Calculated properties

r2SCAN predicts that Hg2GePbBi4 (space group #82) has a near-Fermi-level density of states (DOS, window half-width ≈ 0.2 eV) of 0.200 states/eV per atom.

r2SCAN+rVV10 gives Pt3Au2Cu (space group P-3m1) a calculated energy band gap of 0.00 eV.

LDA predicts that SrCaAuSb (space group I-4m2) has a highest Γ-point phonon frequency of the simulation cell of 199.1 cm-1 and a ΔH_mix relative to Sr2AuSb (Fm-3m) and Ca2AuSb (Fm-3m) of 16.93 meV/atom.

HSE06 gives LaIrBiO6 (lanthanum iridium bismuth oxide) (space group #149) a calculated energy band gap of 0.00 eV.

TM predicts that SrCu3S4 (strontium copper sulfide) (space group #65) has a calculated energy band gap of 0.00 eV.

PBEsol predicts that Mn2GaSi (space group P4/mmm) has a formation energy of -0.25 eV/atom.

HSE06 gives YTiNb2Ge2 (space group P4mm) (on the lattice of YScNb2Ge2) a calculated energy band gap of 0.00 eV.

optB88-vdW predicts that Lu2IClBr4 (space group P1) (on the lattice of In2IClBr4) has a calculated energy band gap of 3.28 eV.

r2SCAN predicts that CaY4Se7 (calcium yttrium selenide) (space group #8) has a mean atomic volume of 26.3 A^3/atom.

HISS predicts that BaTiN2 (barium titanium nitride) (space group #129) has a mean atomic volume of 15.7 A^3/atom.

HISS predicts that rutile iridium oxide has a near-Fermi-level density of states (DOS, window half-width ≈ 0.2 eV) of 0.358 states/eV per atom.

SevenNet-0 (machine-learned potential) predicts that NaYIn2Cl6 (sodium yttrium indium chloride) (space group #146) has a softest optical mode frequency at q = 0 (negative if unstable) of 29.81 cm-1.